Calculated properties

DFT (r2SCAN) predicts that the B2Ca2GeO7(100) surface (space group P-42_1m) (top layer O, then Ca, from the bulk band edges) has an IP of 6.53 eV.